At the r2SCAN level, NbCr3Ga2C2 (#156) shows an Im ε_inter at ħω = 0.5 eV of 33, an Im ε_inter at ħω = 0.75 eV of 39, an Im ε_inter at ħω = 1 eV of 47, an Im ε_inter at ħω = 1.25 eV of 33, an Im ε_inter at ħω = 1.5 eV of 25 and an Im ε_inter at ħω = 2 eV of 24.

According to r2SCAN, Ti4TaIn3 (#139) has an Im ε_inter at ħω = 3 eV of 15 and an Im ε_inter at ħω = 5 eV of 9.7.

At the r2SCAN level, Sr2Pt7ZnP3 (#119) shows an Im ε_inter at ħω = 0.5 eV of 43, an Im ε_inter at ħω = 0.75 eV of 38, an Im ε_inter at ħω = 1 eV of 47, an Im ε_inter at ħω = 1.25 eV of 42, an Im ε_inter at ħω = 1.5 eV of 33 and an Im ε_inter at ħω = 2 eV of 17.

According to r2SCAN, Sc2MgAu4Al (#166) has an Im ε_inter at ħω = 3 eV of 10 and an Im ε_inter at ħω = 5 eV of 7.4.

At the r2SCAN level, CsOsRhP2 (#119) shows an Im ε_inter at ħω = 0.5 eV of 3.0, an Im ε_inter at ħω = 0.75 eV of 0.98, an Im ε_inter at ħω = 1 eV of 2.2, an Im ε_inter at ħω = 1.25 eV of 4.1, an Im ε_inter at ħω = 1.5 eV of 5.7 and an Im ε_inter at ħω = 2 eV of 12.

According to r2SCAN, Y2HfPd9 (#123) has an Im ε_inter at ħω = 3 eV of 22 and an Im ε_inter at ħω = 5 eV of 9.6.

At the r2SCAN+rVV10 level, SrInP (#62) shows an Im ε_inter at ħω = 3 eV of 14 and an Im ε_inter at ħω = 5 eV of 7.8.

At the r2SCAN level, BaNi2SnSb (#129) shows an Im ε_inter at ħω = 3 eV of 8.6 and an Im ε_inter at ħω = 5 eV of 6.7.

According to r2SCAN, ScZrRuAg (#99) has an Im ε_inter at ħω = 3 eV of 13 and an Im ε_inter at ħω = 5 eV of 8.1.

At the r2SCAN level, Hf5Sn3Ge (#193) shows an Im ε_inter at ħω = 0.5 eV of 37, an Im ε_inter at ħω = 0.75 eV of 27, an Im ε_inter at ħω = 1 eV of 24, an Im ε_inter at ħω = 1.25 eV of 22, an Im ε_inter at ħω = 1.5 eV of 19 and an Im ε_inter at ħω = 2 eV of 21.

According to r2SCAN, Sc2MgAg6 (#12) has an Im ε_inter at ħω = 0.5 eV of 62, an Im ε_inter at ħω = 0.75 eV of 34, an Im ε_inter at ħω = 1 eV of 25, an Im ε_inter at ħω = 1.25 eV of 19, an Im ε_inter at ħω = 1.5 eV of 15 and an Im ε_inter at ħω = 2 eV of 15.

According to r2SCAN, Ti4CuZn (#123) has an Im ε_inter at ħω = 3 eV of 12 and an Im ε_inter at ħω = 5 eV of 5.9.

At the r2SCAN level, Co6GeSi (#123) shows an Im ε_inter at ħω = 3 eV of 13 and an Im ε_inter at ħω = 5 eV of 7.1.

According to r2SCAN, MgTaSn (P4/nmm) has an Im ε_inter at ħω = 3 eV of 17 and an Im ε_inter at ħω = 5 eV of 11.

At the r2SCAN level, Sc3RhIn3Sn2 (#189) shows an Im ε_inter at ħω = 3 eV of 23 and an Im ε_inter at ħω = 5 eV of 8.3.

According to r2SCAN, TiCu2Si2 (I4/mmm) has an Im ε_inter at ħω = 3 eV of 15 and an Im ε_inter at ħω = 5 eV of 10.

According to r2SCAN, Sc2CoP (#11) has an Im ε_inter at ħω = 0.5 eV of 32, an Im ε_inter at ħω = 0.75 eV of 32, an Im ε_inter at ħω = 1 eV of 29, an Im ε_inter at ħω = 1.25 eV of 29, an Im ε_inter at ħω = 1.5 eV of 28 and an Im ε_inter at ħω = 2 eV of 23.

At the r2SCAN level, MgTiRuIr (#216) shows an Im ε_inter at ħω = 0.5 eV of 84, an Im ε_inter at ħω = 0.75 eV of 30, an Im ε_inter at ħω = 1 eV of 6.0, an Im ε_inter at ħω = 1.25 eV of 14, an Im ε_inter at ħω = 1.5 eV of 13 and an Im ε_inter at ħω = 2 eV of 20.

At the r2SCAN level, Ca3AgAl3Si2 (#189) shows an Im ε_inter at ħω = 0.5 eV of 11, an Im ε_inter at ħω = 0.75 eV of 11, an Im ε_inter at ħω = 1 eV of 19, an Im ε_inter at ħω = 1.25 eV of 36, an Im ε_inter at ħω = 1.5 eV of 32 and an Im ε_inter at ħω = 2 eV of 34.

According to r2SCAN, NiRhIr4 (P4/mmm) has an Im ε_inter at ħω = 0.5 eV of 192, an Im ε_inter at ħω = 0.75 eV of 115, an Im ε_inter at ħω = 1 eV of 66, an Im ε_inter at ħω = 1.25 eV of 51, an Im ε_inter at ħω = 1.5 eV of 44 and an Im ε_inter at ħω = 2 eV of 35.

At the r2SCAN level, Y2Pd3CuAl4 (#115) shows an Im ε_inter at ħω = 0.5 eV of 90, an Im ε_inter at ħω = 0.75 eV of 45, an Im ε_inter at ħω = 1 eV of 24, an Im ε_inter at ħω = 1.25 eV of 17, an Im ε_inter at ħω = 1.5 eV of 17 and an Im ε_inter at ħω = 2 eV of 7.7.

At the r2SCAN level, Ni3AuAl2 (#123) shows an Im ε_inter at ħω = 0.5 eV of 40, an Im ε_inter at ħω = 0.75 eV of 33, an Im ε_inter at ħω = 1 eV of 39, an Im ε_inter at ħω = 1.25 eV of 25, an Im ε_inter at ħω = 1.5 eV of 18 and an Im ε_inter at ħω = 2 eV of 13.

According to r2SCAN+rVV10, 1T-VSe2 (#164) has an Im ε_inter at ħω = 3 eV of 7.5 and an Im ε_inter at ħω = 5 eV of 7.8.

According to r2SCAN, Pd5InTe (#123) has an Im ε_inter at ħω = 3 eV of 8.7 and an Im ε_inter at ħω = 5 eV of 5.4.

According to r2SCAN, Ag4Au2Sn3 (#12) has an Im ε_inter at ħω = 0.5 eV of 83, an Im ε_inter at ħω = 0.75 eV of 57, an Im ε_inter at ħω = 1 eV of 36, an Im ε_inter at ħω = 1.25 eV of 25, an Im ε_inter at ħω = 1.5 eV of 24 and an Im ε_inter at ħω = 2 eV of 21.

At the r2SCAN level, Ba4HgIn (#123) shows an Im ε_inter at ħω = 0.5 eV of 51, an Im ε_inter at ħω = 0.75 eV of 32, an Im ε_inter at ħω = 1 eV of 24, an Im ε_inter at ħω = 1.25 eV of 19, an Im ε_inter at ħω = 1.5 eV of 15 and an Im ε_inter at ħω = 2 eV of 9.3.

According to r2SCAN, La3Ge7 (Cmmm) has an Im ε_inter at ħω = 3 eV of 19 and an Im ε_inter at ħω = 5 eV of 7.7.

At the r2SCAN level, LaYAl3 (Cmcm) shows an Im ε_inter at ħω = 3 eV of 10 and an Im ε_inter at ħω = 5 eV of 10.

According to r2SCAN, Ta2V2Mo3 (C2/m) has an Im ε_inter at ħω = 0.5 eV of 111, an Im ε_inter at ħω = 0.75 eV of 65, an Im ε_inter at ħω = 1 eV of 39, an Im ε_inter at ħω = 1.25 eV of 32, an Im ε_inter at ħω = 1.5 eV of 30 and an Im ε_inter at ħω = 2 eV of 26.

At the r2SCAN level, NbNiGa (P63/mmc) shows an Im ε_inter at ħω = 0.5 eV of 35, an Im ε_inter at ħω = 0.75 eV of 33, an Im ε_inter at ħω = 1 eV of 32, an Im ε_inter at ħω = 1.25 eV of 24, an Im ε_inter at ħω = 1.5 eV of 22 and an Im ε_inter at ħω = 2 eV of 23.

According to r2SCAN, Mn2NiPtN (P4/mmm) has an Im ε_inter at ħω = 3 eV of 15 and an Im ε_inter at ħω = 5 eV of 7.8.

According to r2SCAN, LaCo2BP (I4mm) has an Im ε_inter at ħω = 0.5 eV of 32, an Im ε_inter at ħω = 0.75 eV of 35, an Im ε_inter at ħω = 1 eV of 34, an Im ε_inter at ħω = 1.25 eV of 27, an Im ε_inter at ħω = 1.5 eV of 23 and an Im ε_inter at ħω = 2 eV of 21.